## the reaction CH3CH(CH3)OH* → CH3CH(CH3)O* + H* on Mo(110) precovered with 3.6 PF3 per nm², 1.12 nm² cell
harmonic transition-state theory on RPBE//rev-vdW-DF2 results
remark: may be too fast, as any rise to the separated fragments isn't counted
log10(k_f/s⁻¹) at 200 °C: 7.9
log10(k_f/s⁻¹) at 300 °C: 8.8
log10(k_f/s⁻¹) at 400 °C: 9.4

## the reaction Ir(Me-amd)(CO)2* → Ir(CO)2* + Me-amd* on Ir(111) precovered with 7.4 Si per nm², 1.61 nm² cell, Me-amd: N,N'-dimethylacetamidinate
harmonic transition-state theory on RPBE//rev-vdW-DF2 results
remark: the surface itself rearranges; the barrier may be far too high, as the path may not begin at the reactant's lowest pose; the path may rise further; only an estimate, as no saddle converged; may be too fast, as any rise to the separated fragments isn't counted
log10(k_f/s⁻¹) at 200 °C: 1.2
log10(k_f/s⁻¹) at 300 °C: 3.3
log10(k_f/s⁻¹) at 400 °C: 4.9

## the reaction Rh(acac)2* → Rh(acac)* + acac* on Rh(100), acac: acetylacetonate
harmonic transition-state theory on rev-vdW-DF2 results
remark: this method missed its lab check on barriers; DFT didn't follow the whole path
log10(k_f/s⁻¹) at 200 °C: 6.8
log10(k_f/s⁻¹) at 300 °C: 8.1
log10(k_f/s⁻¹) at 400 °C: 9.0
log10(k_rev/s⁻¹) at 300 °C, per site at unit coverages: 5.6

## the reaction HfNI2* + H* → HfNI* + HI* on Hf/N-terminated HfN(100)
harmonic transition-state theory on RPBE//rev-vdW-DF2 results
remark: close to its periodic image, so may depend on the cell's size; freeing the products takes more than this barrier; the path's real top is probably higher; only an estimate, as no saddle converged; a reactant or product has no intact minimum
log10 k_fwd (s⁻¹ per site, unit coverages) at 200 °C: -20.8
log10 k_fwd (s⁻¹ per site, unit coverages) at 300 °C: -14.9
log10 k_fwd (s⁻¹ per site, unit coverages) at 400 °C: -10.7

## detachment of the CCHCHCHCHCH ring from Ru(cyclo[CCHCHCHCHCH])* on Ru(10-11), with both the ring and Ru remaining adsorbed
harmonic transition-state theory on r2SCAN+rVV10//rev-vdW-DF2 results
remark: the same calculation in rev-vdW-DF2 missed its lab check on barriers; an adsorbate's ring lies on the surface, and has nearly left its metal
log10(k_f/s⁻¹) at 200 °C: 7.7
log10(k_f/s⁻¹) at 300 °C: 8.7
log10(k_f/s⁻¹) at 400 °C: 9.4

## Ni(CH2CHCH2)2* → Ni(CH2CHCH2)(CH2CHCH)* + H* on the Al-terminated NiAl(100) surface
harmonic transition-state theory on rev-vdW-DF2 results
remark: this method missed its lab check on barriers
log10(k_f/s⁻¹) at 200 °C: 6.8
log10(k_f/s⁻¹) at 300 °C: 7.9
log10(k_f/s⁻¹) at 400 °C: 8.8
log10(k_rev/s⁻¹) at 300 °C, per site at unit coverages: 0.3
log10 of the probability of reaction per surface impingement from the gas at 300 °C: 0.0

## the reaction AlH(CH3)2* → Al(CH3)2* + H* on Al-terminated θ-CuAl2(001) precovered with 6.8 I per nm², 1.46 nm² cell
harmonic transition-state theory on r2SCAN+rVV10//rev-vdW-DF2 results
remark: the same calculation in rev-vdW-DF2 missed its lab check on clean surfaces' barriers; the surface itself rearranges; an adsorbed state may be short-lived; the layer rearranges into a higher form than its reference, and a lower one may exist
log10(k_f/s⁻¹) at 200 °C: 4.3
log10(k_f/s⁻¹) at 300 °C: 5.9
log10(k_f/s⁻¹) at 400 °C: 7.0

## reaction Mo(N(CH3)2)4* + H* → Mo(N(CH3)2)3* + HN(CH3)2* on Si-terminated tetragonal MoSi2(112)
harmonic transition-state theory on optB88-vdW//rev-vdW-DF2 results
remark: the same calculation in rev-vdW-DF2 missed its lab check on barriers; the surface itself rearranges; the barrier may be far too high, as the path may not begin at the reactant's lowest pose; only an estimate, as no saddle converged; further bonds break past the saddle
log10 k_fwd (s⁻¹ per site, unit coverages) at 200 °C: -2.7
log10 k_fwd (s⁻¹ per site, unit coverages) at 300 °C: 0.3
log10 k_fwd (s⁻¹ per site, unit coverages) at 400 °C: 2.4
log10(k_rev/s⁻¹) at 300 °C, per site at unit coverages: -15.9

## the reaction EtCpH* → (EtCp)* + H* on Al/Ru-terminated RuAl(110), EtCpH: 1-ethylcyclopentadiene
harmonic transition-state theory on RPBE//rev-vdW-DF2 results
log10(k_f/s⁻¹) at 200 °C: 7.7
log10(k_f/s⁻¹) at 300 °C: 8.6
log10(k_f/s⁻¹) at 400 °C: 9.2
log10(k_rev/s⁻¹) at 300 °C, per site at unit coverages: 4.6
log10 of the probability of reaction per surface impingement from the gas at 300 °C: -6.0

## the reaction CH3N(CH3)CH2CH2N* → CH3N(CH2)CH2CH2N* + H* on Al-terminated Ni2Al3(10-11)
harmonic transition-state theory on RPBE//rev-vdW-DF2 results
log10(k_f/s⁻¹) at 200 °C: -1.1
log10(k_f/s⁻¹) at 300 °C: 1.4
log10(k_f/s⁻¹) at 400 °C: 3.1
log10(k_rev/s⁻¹) at 300 °C, per site at unit coverages: -4.2

## decomposition of SiH3CH3* to CH3* + SiH3* on Cp-covered Ni/Si-terminated NiSi(111) at 1.9 Cp/nm², A = 1.54 nm²
harmonic transition-state theory on r2SCAN+rVV10//rev-vdW-DF2 results
remark: the same calculation in rev-vdW-DF2 missed its lab check on clean surfaces' barriers; an adsorbed state may be short-lived; only an estimate, as no saddle converged
log10(k_f/s⁻¹) at 200 °C: 2.4
log10(k_f/s⁻¹) at 300 °C: 3.8
log10(k_f/s⁻¹) at 400 °C: 4.7

## reaction Ti(CH3CH(CH3)O)4* → Ti(CH3CH(CH2)O)(CH3CH(CH3)O)3* + H* on Si/Ti-terminated C54-TiSi2(131) (axes a < b < c)
harmonic transition-state theory on RPBE//rev-vdW-DF2 results
log10(k_f/s⁻¹) at 200 °C: -5.5
log10(k_f/s⁻¹) at 300 °C: -2.4
log10(k_f/s⁻¹) at 400 °C: -0.2
log10(k_rev/s⁻¹) at 300 °C, per site at unit coverages: 3.3
log10 of the probability of reaction per surface impingement from the gas at 300 °C: -15.2

## the reaction Al(CH3)2ClF* → Al(CH3)2Cl* + F* on Al-terminated D023-ZrAl3(110)
harmonic transition-state theory on r2SCAN+rVV10//rev-vdW-DF2 results
remark: the same calculation in rev-vdW-DF2 missed its lab check on barriers
log10(k_f/s⁻¹) at 200 °C: 2.0
log10(k_f/s⁻¹) at 300 °C: 3.9
log10(k_f/s⁻¹) at 400 °C: 5.3
log10(k_rev/s⁻¹) at 300 °C, per site at unit coverages: 5.0